BaLaAu2 (Fm-3m), (110) surface
functional: PBE
surface energy γ: 0.44 J m-2

ScHf10N12 (P-31m), (10-12) surface
functional: r2SCAN
surface energy γ: 2.10 J m-2

B$_6$Ba$_3$Rh$_7$ (F222, no. 22), (111) surface
functional: r2SCAN
surface energy γ: 1.08 J m-2

InMgY (P$\bar{6}$2m, no. 189), (10$\bar{1}$0) surface
functional: PBE
surface energy γ: 1.07 J m-2

chalcopyrite BeCN$_2$, (110) surface
functional: r2SCAN
surface energy γ: 1.82 J m-2

antiperovskite CNi$_3$Zn, (100) surface, NM calculation
functional: r2SCAN+rVV10
surface energy γ: 1.95 J m-2

MgSe$_2$Zn (P$\bar{4}$m2, no. 115), (001) surface
functional: r2SCAN+rVV10
surface energy γ: 0.15 J m-2

cesium nitrite (Cm, no. 8), (100) surface
functional: r2SCAN+rVV10
surface energy γ: 0.15 J m-2

KH4F5 (I41/a), (110) surface
functional: r2SCAN+rVV10
surface energy γ: 0.23 J m-2

P$_2$Pt$_3$ (Ibam, no. 72), (141) surface
functional: r2SCAN
surface energy γ: 1.01 J m-2

NSc$_3$Sn (Pm$\bar{3}$m, no. 221), (310) surface
functional: r2SCAN
surface energy γ: 1.44 J m-2

Pa2O5 (C2/c), (11-1) surface
functional: PBE
surface energy γ: 0.64 J m-2